Relaxed structures from a DFT study of these cases:
- the reaction Al(CF3COO)2* + F* + CF3COOH(g) → Al(CF3COO)3* + HF(g) at a top Al atom (originally bonded to 5 F) on α-AlF3(01-12) at its fivefold site
- the reaction Al(CF3COO)3* → Al vacancy + Al(CF3COO)3(g) at a top Al atom (originally bonded to 5 F) on α-AlF3(01-12) at its fivefold site
- the reaction Al* + 3 F* → Al vacancy + AlF3(g) at a top Al atom (originally bonded to 5 F) on α-AlF3(01-12) at its fivefold site
- the reaction Al* + 3 F* + 3 CF3COOH(g) → Al vacancy + Al(CF3COO)3(g) + 3 HF(g) at a top Al atom (originally bonded to 5 F) on α-AlF3(01-12) at its fivefold site
- the vacancy left by removing a top Al atom (originally bonded to 5 F) and 3 F on α-AlF3(01-12) at its fivefold site
- the etch reaction AlF3(s) + 3 CF3COOH(g) → Al(CF3COO)3(g) + 3 HF(g) of bulk AlF3 (R-3c)
- a top Al atom (originally bonded to 5 F) carrying 2 CF3COO (the surface has 2 F fewer) on α-AlF3(01-12) at its fivefold site
- a top Al atom (originally bonded to 5 F) carrying 3 CF3COO (the surface has 3 F fewer) on α-AlF3(01-12) at its fivefold site

They can include metastable forms and reference structures, such as a clean host or a free molecule. Learned potentials proposed many of the starting structures, and made any amorphous part.

A slab (Al48C6F150O6), relaxed in r2SCAN+rVV10 with the first 56 atoms held:
210
Lattice="13.872 0 0 0.5614 13.8607 0 0 0 30" pbc="T T F"
F 6.68 0.451 6
F 13.616 0.451 6.001
F 3.353 3.916 6
F 10.285 3.914 6.001
F 6.958 7.379 6.001
F 13.898 7.383 6
F 3.633 10.847 6
F 10.57 10.849 6
F 1.965 0.369 7.363
F 8.901 0.369 7.363
F 3.991 1.794 7.396
F 10.927 1.794 7.397
F 5.574 3.834 7.363
F 12.509 3.834 7.362
F 0.663 5.26 7.395
F 7.6 5.259 7.396
F 2.246 7.3 7.363
F 9.181 7.299 7.362
F 4.272 8.725 7.396
F 11.207 8.725 7.395
F 5.854 10.765 7.363
F 12.791 10.765 7.363
F 0.944 12.19 7.396
F 7.88 12.19 7.396
Al 0.153 0.141 7.579
Al 7.089 0.141 7.579
Al 3.762 3.606 7.579
Al 10.697 3.606 7.58
Al 0.434 7.072 7.579
Al 7.37 7.071 7.579
Al 4.042 10.536 7.579
Al 10.978 10.537 7.579
Al 3.605 0.18 7.966
Al 10.541 0.18 7.967
Al 0.277 3.646 7.966
Al 7.214 3.645 7.967
Al 3.886 7.111 7.966
Al 10.822 7.111 7.965
Al 0.559 10.576 7.966
Al 7.494 10.576 7.966
F 6.93 1.913 8.076
F 13.866 1.913 8.076
F 2.002 3.298 8.083
F 8.938 3.297 8.086
F 3.603 5.378 8.076
F 10.539 5.378 8.075
F 5.611 6.763 8.085
F 12.546 6.763 8.082
F 7.211 8.843 8.075
F 14.147 8.843 8.077
F 2.283 10.227 8.084
F 9.219 10.228 8.083
F 3.883 12.308 8.076
F 10.819 12.308 8.077
F 5.891 13.693 8.084
F 12.827 13.693 8.084
F 4.079 3.357 9.442
F 11.079 3.36 9.435
F 0.828 6.805 9.422
F 4.419 10.267 9.424
F 11.368 10.307 9.444
F 1.084 13.735 9.43
F 8.042 13.698 9.404
F 7.73 6.833 9.472
F 3.279 0.596 9.613
F 10.232 0.553 9.624
F 6.843 4.101 9.577
F 13.834 4.098 9.599
F 3.611 7.505 9.633
F 10.52 7.569 9.608
F 7.192 10.965 9.625
F 14.126 11.002 9.623
F 9.027 4.077 10.737
F 7.61 1.982 10.789
F 11.267 5.511 10.809
F 5.458 0.577 10.851
F 12.392 0.598 10.927
F 0.668 2.018 10.893
F 2.101 4.055 10.924
F 12.701 7.555 10.866
F 0.967 8.956 10.9
F 2.412 11.004 10.889
F 9.36 10.991 10.896
F 4.556 12.404 10.872
F 4.268 5.456 10.996
F 5.76 7.521 10.97
F 7.887 8.928 10.981
F 11.503 12.437 11.024
Al 0.274 0.278 11.14
Al 7.216 0.262 11.101
Al 0.565 7.213 11.129
Al 4.167 10.667 11.139
Al 3.861 3.717 11.199
Al 10.769 3.801 11.208
Al 11.105 10.669 11.168
Al 3.75 0.267 11.334
Al 7.358 3.723 11.254
Al 0.371 3.757 11.3
Al 7.514 7.176 11.252
Al 10.981 7.191 11.333
Al 10.664 0.335 11.376
Al 4.043 7.209 11.378
Al 0.704 10.681 11.361
Al 7.641 10.661 11.363
F 10.38 2.058 11.545
F 5.589 3.312 11.481
F 3.464 2.007 11.623
F 12.543 3.412 11.604
F 7.107 5.462 11.619
F 14.045 5.514 11.63
F 2.276 6.893 11.616
F 9.248 6.862 11.617
F 3.768 8.981 11.612
F 10.738 8.964 11.626
F 5.878 10.359 11.628
F 12.83 10.358 11.632
F 7.385 12.431 11.593
F 14.325 12.446 11.639
F 2.55 13.804 11.616
F 9.487 13.813 11.643
F 6.918 0.722 12.837
F 10.447 4.227 12.811
F 13.84 0.762 12.898
F 7.79 3.355 12.94
F 14.132 7.662 12.877
F 10.799 11.088 12.927
F 3.844 11.154 12.878
F 3.454 4.079 12.98
F 7.283 7.546 13.034
F 0.737 3.476 13.088
F 11.437 6.938 13.053
F 4.423 7.006 13.095
F 1.086 10.425 13.101
F 8.055 10.437 13.078
F 4.748 13.85 13.052
F 11.012 0.301 13.185
F 5.72 4.327 13.624
F 2.161 0.585 14.308
F 8.206 12.554 14.333
F 4.357 2.152 14.368
F 1.124 5.582 14.44
F 9.411 7.423 14.405
F 2.417 7.631 14.362
F 6.012 11.08 14.39
Al 0.421 0.433 14.52
Al 7.269 0.386 14.486
F 7.694 5.507 14.521
Al 0.708 7.349 14.504
F 4.548 9.131 14.471
Al 4.271 10.854 14.523
F 12.951 10.989 14.462
F 1.137 12.564 14.505
Al 7.161 3.824 14.579
Al 4.282 3.933 14.604
F 11.452 9.039 14.579
Al 11.212 10.807 14.576
F 8.998 0.707 14.736
Al 0.94 3.818 14.782
Al 7.661 7.293 14.815
Al 3.915 0.418 14.865
F 6.942 2.048 14.939
Al 11.127 7.144 14.85
Al 4.176 7.382 14.917
Al 0.834 10.767 14.948
Al 7.78 10.817 14.89
Al 10.818 0.562 14.995
F 5.681 0.008 15.118
F 11.015 2.404 15.088
F 10.871 5.29 15.061
F 3.901 5.589 15.067
F 12.977 6.902 15.051
F 7.529 9.059 15.093
F 2.632 10.532 15.11
F 4.129 12.486 15.144
F 11.171 12.549 15.082
F 12.637 0.342 15.17
F 0.519 2.085 15.163
F 5.922 7.118 15.171
F 0.526 8.964 15.162
F 9.596 10.586 15.183
F 8.764 3.502 15.273
F 2.566 3.599 15.328
F 5.715 3.909 15.816
O 13.461 4.206 15.834
Al 10.27 3.93 16.104
F 3.544 0.878 16.425
F 7.47 11.332 16.448
F 10.964 7.402 16.509
F 3.74 7.74 16.491
F 0.538 11.161 16.54
O 8.115 7.029 16.6
O 10.543 0.545 16.82
C 12.938 4.503 16.938
O 9.279 5.166 17.081
O 11.763 4.291 17.236
C 8.848 6.314 17.316
O 9.857 2.613 17.415
F 0.71 6.139 17.365
C 10.054 1.401 17.603
C 13.874 5.164 17.975
F 0.872 4.242 18.406
F 8.448 0.146 18.741
C 9.137 6.869 18.731
F 9.163 8.193 18.746
C 9.587 0.822 18.959
F 13.22 5.673 18.992
F 10.29 6.401 19.204
F 11.057 13.842 19.449
F 8.149 6.451 19.545
F 9.355 1.778 19.847

A slab (Al48C6F150O6), relaxed in r2SCAN+rVV10 with the first 56 atoms held:
210
Lattice="13.872 0 0 0.5614 13.8607 0 0 0 30" pbc="T T F"
F 6.68 0.451 6
F 13.616 0.451 6.001
F 3.353 3.916 6
F 10.285 3.914 6.001
F 6.958 7.379 6.001
F 13.898 7.383 6
F 3.633 10.847 6
F 10.57 10.849 6
F 1.965 0.369 7.363
F 8.901 0.369 7.363
F 3.991 1.794 7.396
F 10.927 1.794 7.397
F 5.574 3.834 7.363
F 12.509 3.834 7.362
F 0.663 5.26 7.395
F 7.6 5.259 7.396
F 2.246 7.3 7.363
F 9.181 7.299 7.362
F 4.272 8.725 7.396
F 11.207 8.725 7.395
F 5.854 10.765 7.363
F 12.791 10.765 7.363
F 0.944 12.19 7.396
F 7.88 12.19 7.396
Al 0.153 0.141 7.579
Al 7.089 0.141 7.579
Al 3.762 3.606 7.579
Al 10.697 3.606 7.58
Al 0.434 7.072 7.579
Al 7.37 7.071 7.579
Al 4.042 10.536 7.579
Al 10.978 10.537 7.579
Al 3.605 0.18 7.966
Al 10.541 0.18 7.967
Al 0.277 3.646 7.966
Al 7.214 3.645 7.967
Al 3.886 7.111 7.966
Al 10.822 7.111 7.965
Al 0.559 10.576 7.966
Al 7.494 10.576 7.966
F 6.93 1.913 8.076
F 13.866 1.913 8.076
F 2.002 3.298 8.083
F 8.938 3.297 8.086
F 3.603 5.378 8.076
F 10.539 5.378 8.075
F 5.611 6.763 8.085
F 12.546 6.763 8.082
F 7.211 8.843 8.075
F 14.147 8.843 8.077
F 2.283 10.227 8.084
F 9.219 10.228 8.083
F 3.883 12.308 8.076
F 10.819 12.308 8.077
F 5.891 13.693 8.084
F 12.827 13.693 8.084
F 4.125 3.334 9.426
F 0.822 6.804 9.427
F 4.421 10.271 9.428
F 11.367 10.276 9.42
F 1.105 13.724 9.421
F 8.027 13.723 9.418
F 11.063 3.355 9.45
F 7.725 6.827 9.46
F 3.294 0.602 9.62
F 10.219 0.593 9.61
F 6.857 4.065 9.608
F 13.831 4.102 9.591
F 3.596 7.53 9.623
F 10.517 7.571 9.603
F 7.181 10.987 9.62
F 14.125 10.998 9.619
F 9.036 4.061 10.805
F 11.26 5.511 10.809
F 5.457 0.595 10.892
F 12.406 0.586 10.873
F 0.678 2.007 10.864
F 7.587 2.004 10.856
F 2.114 4.041 10.889
F 4.262 5.468 10.911
F 5.745 7.526 10.95
F 12.701 7.554 10.877
F 0.964 8.945 10.9
F 7.881 8.945 10.936
F 2.416 10.995 10.883
F 9.35 10.997 10.875
F 4.556 12.413 10.894
F 11.497 12.415 10.878
Al 0.274 0.269 11.128
Al 7.22 0.274 11.129
Al 3.879 3.733 11.138
Al 0.559 7.204 11.146
Al 4.167 10.668 11.143
Al 11.101 10.673 11.133
Al 10.787 3.783 11.244
Al 7.507 7.197 11.224
Al 10.68 0.298 11.336
Al 0.376 3.741 11.28
Al 7.371 3.743 11.329
Al 10.974 7.195 11.324
Al 0.702 10.671 11.35
Al 3.749 0.278 11.352
Al 4.033 7.209 11.36
Al 7.639 10.674 11.355
F 3.49 2.038 11.629
F 10.422 2.022 11.609
F 5.587 3.415 11.615
F 12.556 3.397 11.587
F 7.094 5.488 11.632
F 14.054 5.495 11.622
F 2.277 6.881 11.606
F 9.235 6.875 11.604
F 3.773 8.975 11.628
F 10.725 8.98 11.608
F 5.878 10.362 11.627
F 12.824 10.362 11.621
F 7.379 12.443 11.607
F 14.335 12.436 11.627
F 2.555 13.822 11.626
F 9.49 13.805 11.621
F 10.511 4.267 12.837
F 6.929 0.748 12.875
F 13.844 0.738 12.885
F 3.481 4.172 12.904
F 14.162 7.64 12.907
F 3.85 11.15 12.882
F 10.803 11.161 12.876
F 7.78 3.404 13.038
F 11.426 6.991 13.036
F 7.247 7.626 12.973
F 4.144 0.029 13.089
F 0.734 3.408 13.05
F 4.381 6.912 13.083
F 1.101 10.391 13.074
F 8.047 10.45 13.073
F 11.647 13.837 13.058
F 5.738 4.127 14.193
F 0.922 5.509 14.313
F 7.891 5.572 14.311
F 9.394 7.641 14.307
F 2.14 0.648 14.431
F 2.412 7.49 14.438
F 4.546 9.079 14.406
F 11.537 9.127 14.426
F 6.012 11.06 14.423
F 12.977 11.076 14.417
F 1.279 12.519 14.398
F 8.185 12.568 14.39
Al 0.406 0.378 14.507
Al 7.335 0.432 14.515
F 11.369 2.078 14.521
F 4.274 2.167 14.475
Al 4.055 3.902 14.506
Al 4.28 10.813 14.518
Al 11.23 10.867 14.517
F 9.09 0.663 14.583
Al 0.685 7.316 14.567
Al 7.675 7.315 14.715
Al 10.914 0.479 14.827
Al 0.729 3.778 14.756
Al 7.467 3.889 14.794
Al 11.09 7.368 14.802
Al 3.913 0.384 14.924
Al 4.201 7.333 14.908
Al 0.859 10.775 14.898
Al 7.794 10.808 14.897
F 5.705 0.097 15.111
F 0.319 2.073 15.122
F 7.161 2.08 15.102
F 10.804 5.558 15.061
F 5.94 7.017 15.05
F 12.907 6.974 15.062
F 0.539 8.98 15.127
F 7.473 9.055 15.096
F 2.656 10.478 15.108
F 9.616 10.548 15.115
F 4.139 12.46 15.143
F 11.136 12.529 15.139
F 12.706 0.047 15.192
F 2.397 3.585 15.22
F 3.897 5.497 15.18
F 9.178 3.638 15.323
O 13.517 4.246 16.076
Al 10.372 4.454 16.345
F 6.914 4.287 16.353
F 10.885 7.713 16.435
F 3.597 0.811 16.506
O 8.058 6.942 16.492
F 3.859 7.743 16.49
F 0.573 11.191 16.488
F 7.519 11.28 16.475
F 1.046 6.636 16.622
O 10.613 0.718 16.68
C 13.079 5.09 16.91
O 10.767 2.908 17.178
O 11.909 5.184 17.264
C 10.573 1.696 17.441
O 9.255 5.298 17.436
C 8.308 6.128 17.387
C 14.111 6.027 17.596
F 1.065 5.317 18.343
F 6.188 6.553 18.348
F 13.548 6.976 18.284
C 7.428 6.198 18.656
C 10.3 1.417 18.94
F 9.962 0.157 19.157
F 7.406 5.033 19.296
F 9.321 2.215 19.37
F 7.952 7.124 19.476
F 11.416 1.695 19.632

A slab (Al48C6F150O6), relaxed in r2SCAN+rVV10 with the first 56 atoms held:
210
Lattice="13.872 0 0 0.5614 13.8607 0 0 0 30" pbc="T T F"
F 6.68 0.451 6
F 13.616 0.451 6.001
F 3.353 3.916 6
F 10.285 3.914 6.001
F 6.958 7.379 6.001
F 13.898 7.383 6
F 3.633 10.847 6
F 10.57 10.849 6
F 1.965 0.369 7.363
F 8.901 0.369 7.363
F 3.991 1.794 7.396
F 10.927 1.794 7.397
F 5.574 3.834 7.363
F 12.509 3.834 7.362
F 0.663 5.26 7.395
F 7.6 5.259 7.396
F 2.246 7.3 7.363
F 9.181 7.299 7.362
F 4.272 8.725 7.396
F 11.207 8.725 7.395
F 5.854 10.765 7.363
F 12.791 10.765 7.363
F 0.944 12.19 7.396
F 7.88 12.19 7.396
Al 0.153 0.141 7.579
Al 7.089 0.141 7.579
Al 3.762 3.606 7.579
Al 10.697 3.606 7.58
Al 0.434 7.072 7.579
Al 7.37 7.071 7.579
Al 4.042 10.536 7.579
Al 10.978 10.537 7.579
Al 3.605 0.18 7.966
Al 10.541 0.18 7.967
Al 0.277 3.646 7.966
Al 7.214 3.645 7.967
Al 3.886 7.111 7.966
Al 10.822 7.111 7.965
Al 0.559 10.576 7.966
Al 7.494 10.576 7.966
F 6.93 1.913 8.076
F 13.866 1.913 8.076
F 2.002 3.298 8.083
F 8.938 3.297 8.086
F 3.603 5.378 8.076
F 10.539 5.378 8.075
F 5.611 6.763 8.085
F 12.546 6.763 8.082
F 7.211 8.843 8.075
F 14.147 8.843 8.077
F 2.283 10.227 8.084
F 9.219 10.228 8.083
F 3.883 12.308 8.076
F 10.819 12.308 8.077
F 5.891 13.693 8.084
F 12.827 13.693 8.084
F 4.104 3.336 9.42
F 11.065 3.351 9.434
F 0.837 6.799 9.414
F 4.422 10.271 9.43
F 11.373 10.294 9.434
F 1.096 13.735 9.425
F 8.018 13.721 9.437
F 7.73 6.829 9.465
F 3.297 0.596 9.621
F 10.228 0.565 9.619
F 6.829 4.07 9.591
F 13.82 4.104 9.591
F 3.606 7.529 9.627
F 10.523 7.57 9.606
F 7.195 10.972 9.625
F 14.13 11.01 9.618
F 7.567 1.986 10.843
F 9.014 4.062 10.768
F 11.271 5.505 10.782
F 12.711 7.554 10.849
F 5.452 0.587 10.936
F 12.399 0.6 10.889
F 0.668 2.021 10.889
F 2.09 4.054 10.883
F 4.248 5.47 10.918
F 7.9 8.933 10.948
F 0.979 8.957 10.875
F 2.424 11.005 10.89
F 9.368 10.985 10.891
F 4.554 12.411 10.902
F 5.757 7.529 10.969
F 11.512 12.425 10.986
Al 0.269 0.279 11.132
Al 3.852 3.733 11.132
Al 0.57 7.217 11.115
Al 4.177 10.666 11.147
Al 7.219 0.262 11.168
Al 10.765 3.794 11.202
Al 7.523 7.186 11.241
Al 11.112 10.659 11.155
Al 7.338 3.733 11.289
Al 0.358 3.76 11.288
Al 10.993 7.179 11.33
Al 0.713 10.681 11.348
Al 3.739 0.277 11.357
Al 10.675 0.321 11.358
Al 4.045 7.21 11.369
Al 7.651 10.659 11.365
F 3.459 2.037 11.618
F 10.395 2.047 11.572
F 5.551 3.407 11.575
F 12.538 3.403 11.584
F 7.085 5.481 11.609
F 14.047 5.518 11.62
F 2.278 6.892 11.612
F 9.258 6.853 11.609
F 3.775 8.974 11.631
F 10.751 8.953 11.624
F 12.841 10.35 11.621
F 5.887 10.351 11.627
F 7.391 12.42 11.61
F 14.327 12.446 11.631
F 2.539 13.822 11.623
F 9.505 13.805 11.644
F 10.493 4.258 12.8
F 6.957 0.667 12.928
F 13.832 0.762 12.895
F 3.434 4.159 12.898
F 14.153 7.685 12.863
F 3.866 11.134 12.89
F 10.81 11.076 12.906
F 7.679 3.357 12.962
F 11.499 6.917 13.038
F 7.304 7.604 12.994
F 4.08 0.029 13.096
F 11.12 0.215 13.132
F 0.69 3.482 13.08
F 4.401 6.915 13.093
F 1.113 10.411 13.076
F 8.057 10.433 13.085
F 5.682 4.142 14.117
F 7.82 5.52 14.247
F 1.006 5.563 14.377
F 9.484 7.391 14.37
F 2.439 7.531 14.425
F 4.55 9.072 14.444
F 6.022 11.03 14.446
F 12.975 10.982 14.426
F 8.206 12.519 14.441
F 1.192 12.556 14.421
Al 0.374 0.421 14.524
F 2.098 0.671 14.477
F 9.09 0.699 14.53
F 4.264 2.154 14.476
Al 4.028 3.888 14.495
Al 0.721 7.366 14.487
F 11.508 9.013 14.541
Al 4.288 10.806 14.531
Al 11.234 10.763 14.545
Al 7.319 0.377 14.623
Al 7.377 3.851 14.72
Al 0.746 3.837 14.796
Al 11.189 7.125 14.844
Al 7.719 7.227 14.752
Al 3.889 0.378 14.931
Al 10.854 0.474 14.924
F 9.099 3.503 14.902
Al 4.23 7.317 14.926
Al 0.86 10.784 14.911
Al 7.805 10.758 14.92
F 7.055 2.056 15.048
F 11.193 2.285 15.032
F 11.169 12.491 15.047
F 5.646 0.025 15.076
F 0.252 2.135 15.113
F 11.16 5.241 15.056
F 5.966 7.016 15.094
F 13.023 6.963 15.099
F 0.579 8.985 15.139
F 7.57 8.987 15.081
F 2.649 10.494 15.107
F 4.111 12.451 15.141
F 12.644 0.179 15.211
F 2.403 3.551 15.222
F 3.88 5.489 15.164
F 9.628 10.521 15.17
Al 10.416 3.853 15.974
O 13.789 4.374 16.25
F 6.895 4.212 16.293
F 3.583 0.796 16.518
O 8.152 6.879 16.519
F 10.969 7.407 16.49
F 3.848 7.698 16.504
F 0.561 11.22 16.493
F 7.497 11.176 16.506
F 7.649 0.07 16.713
O 10.403 0.496 16.722
O 9.474 5.104 16.927
C 9.58 1.321 17.199
O 9.596 2.553 17.157
O 11.835 3.866 17.197
C 13.014 4.213 17.232
C 8.906 6.174 17.219
C 8.324 0.662 17.817
F 7.49 1.504 18.359
C 13.654 4.523 18.606
F 14.032 5.803 18.622
F 9.164 13.536 18.631
C 9.088 6.641 18.681
F 0.864 3.752 18.763
F 9.031 7.962 18.787
F 10.254 6.217 19.175
F 8.103 6.108 19.422
F 12.809 4.298 19.595

A slab (Al48C6F150O6), relaxed in r2SCAN+rVV10 with the first 56 atoms held:
210
Lattice="13.872 0 0 0.5614 13.8607 0 0 0 30" pbc="T T F"
F 6.68 0.451 6
F 13.616 0.451 6.001
F 3.353 3.916 6
F 10.285 3.914 6.001
F 6.958 7.379 6.001
F 13.898 7.383 6
F 3.633 10.847 6
F 10.57 10.849 6
F 1.965 0.369 7.363
F 8.901 0.369 7.363
F 3.991 1.794 7.396
F 10.927 1.794 7.397
F 5.574 3.834 7.363
F 12.509 3.834 7.362
F 0.663 5.26 7.395
F 7.6 5.259 7.396
F 2.246 7.3 7.363
F 9.181 7.299 7.362
F 4.272 8.725 7.396
F 11.207 8.725 7.395
F 5.854 10.765 7.363
F 12.791 10.765 7.363
F 0.944 12.19 7.396
F 7.88 12.19 7.396
Al 0.153 0.141 7.579
Al 7.089 0.141 7.579
Al 3.762 3.606 7.579
Al 10.697 3.606 7.58
Al 0.434 7.072 7.579
Al 7.37 7.071 7.579
Al 4.042 10.536 7.579
Al 10.978 10.537 7.579
Al 3.605 0.18 7.966
Al 10.541 0.18 7.967
Al 0.277 3.646 7.966
Al 7.214 3.645 7.967
Al 3.886 7.111 7.966
Al 10.822 7.111 7.965
Al 0.559 10.576 7.966
Al 7.494 10.576 7.966
F 6.93 1.913 8.076
F 13.866 1.913 8.076
F 2.002 3.298 8.083
F 8.938 3.297 8.086
F 3.603 5.378 8.076
F 10.539 5.378 8.075
F 5.611 6.763 8.085
F 12.546 6.763 8.082
F 7.211 8.843 8.075
F 14.147 8.843 8.077
F 2.283 10.227 8.084
F 9.219 10.228 8.083
F 3.883 12.308 8.076
F 10.819 12.308 8.077
F 5.891 13.693 8.084
F 12.827 13.693 8.084
F 4.117 3.341 9.431
F 11.062 3.35 9.449
F 0.834 6.799 9.413
F 4.422 10.27 9.428
F 11.363 10.262 9.429
F 1.104 13.736 9.423
F 8.003 13.734 9.45
F 7.731 6.825 9.459
F 3.317 0.607 9.622
F 10.233 0.59 9.611
F 6.82 4.077 9.589
F 13.837 4.098 9.6
F 3.599 7.534 9.623
F 10.496 7.59 9.592
F 7.198 10.972 9.626
F 14.122 11.004 9.616
F 9.024 4.053 10.754
F 11.257 5.511 10.77
F 12.699 7.555 10.843
F 12.407 0.589 10.873
F 0.667 2.026 10.894
F 7.568 1.998 10.868
F 2.101 4.057 10.914
F 4.258 5.478 10.906
F 7.892 8.935 10.944
F 0.972 8.952 10.87
F 2.42 10.998 10.883
F 9.364 10.973 10.909
F 4.563 12.413 10.894
F 11.503 12.39 10.888
F 5.465 0.599 10.962
F 5.752 7.53 10.956
Al 0.275 0.279 11.134
Al 3.866 3.74 11.142
Al 0.567 7.215 11.114
Al 4.174 10.673 11.144
Al 11.112 10.66 11.149
Al 7.226 0.263 11.206
Al 10.768 3.781 11.245
Al 7.512 7.196 11.221
Al 10.685 0.289 11.337
Al 7.353 3.742 11.264
Al 0.359 3.757 11.311
Al 10.974 7.182 11.277
Al 0.708 10.679 11.344
Al 3.75 0.281 11.361
Al 4.037 7.215 11.362
Al 7.644 10.665 11.37
F 3.481 2.048 11.63
F 10.416 2.023 11.62
F 5.58 3.437 11.622
F 12.53 3.426 11.597
F 7.098 5.489 11.61
F 14.043 5.524 11.618
F 2.277 6.892 11.611
F 9.246 6.869 11.606
F 10.75 8.95 11.633
F 3.773 8.976 11.63
F 5.881 10.347 11.627
F 12.834 10.343 11.621
F 7.381 12.417 11.623
F 14.333 12.437 11.623
F 2.555 13.821 11.605
F 9.51 13.781 11.599
F 10.448 4.35 12.81
F 13.869 0.738 12.883
F 3.499 4.203 12.902
F 14.147 7.681 12.862
F 3.849 11.142 12.884
F 10.823 11.069 12.931
F 7.024 0.668 12.968
F 7.777 3.424 12.952
F 11.456 6.944 13.011
F 7.272 7.61 12.983
F 11.667 13.754 13.027
F 4.101 0.022 13.09
F 0.679 3.505 13.097
F 4.403 6.924 13.088
F 1.09 10.385 13.072
F 8.054 10.418 13.088
F 11.499 2.051 14.312
F 7.894 5.558 14.276
F 9.441 7.645 14.33
F 5.71 4.183 14.357
F 2.437 7.574 14.415
F 4.58 9.086 14.432
F 12.949 11.023 14.438
F 6.016 11.068 14.393
F 1.283 12.51 14.377
F 8.215 12.526 14.428
Al 0.405 0.382 14.517
F 2.143 0.624 14.463
F 9.163 0.725 14.457
F 4.236 2.193 14.461
Al 3.973 3.912 14.524
F 0.983 5.603 14.471
Al 0.71 7.361 14.494
Al 4.286 10.823 14.523
Al 7.474 3.871 14.63
Al 11.206 10.912 14.6
Al 7.404 0.403 14.722
Al 7.692 7.304 14.722
Al 11.165 7.34 14.696
Al 10.944 0.528 14.761
Al 0.604 3.804 14.835
F 11.475 9.101 14.795
Al 3.914 0.387 14.924
Al 4.213 7.345 14.909
Al 0.869 10.794 14.899
Al 7.772 10.815 14.909
F 5.667 0.09 15.045
F 7.077 2.158 14.961
F 12.938 7.075 15.038
F 0.325 2.04 15.149
F 5.964 6.997 15.083
F 0.569 8.993 15.14
F 7.495 9.029 15.102
F 2.66 10.473 15.105
F 13.257 13.848 15.125
F 2.33 3.604 15.218
F 3.848 5.526 15.173
F 9.597 10.567 15.178
F 4.137 12.453 15.167
F 11.121 12.571 15.198
F 9.161 3.562 15.271
F 13.312 4.262 15.902
F 10.8 6.332 15.968
F 7.223 4.173 16.401
F 3.645 0.83 16.515
O 8.139 6.815 16.476
F 3.884 7.729 16.499
F 0.565 11.22 16.482
F 7.434 11.175 16.504
O 7.727 0.246 16.579
O 10.74 1.047 16.575
Al 8.882 3.644 17.005
C 11.129 1.979 17.307
C 8.877 6.436 17.393
O 10.551 3.075 17.507
F 9.882 8.578 17.451
C 7.908 0.923 17.597
F 13.211 0.859 17.646
O 8.135 2.162 17.694
O 9.084 5.253 17.79
C 12.378 1.745 18.196
C 9.55 7.544 18.24
F 13.037 2.869 18.431
F 8.102 12.787 18.842
F 10.636 7.113 18.86
C 7.901 0.187 18.958
F 8.671 7.978 19.149
F 11.946 1.244 19.363
F 9.152 0.243 19.456
F 7.084 0.81 19.81
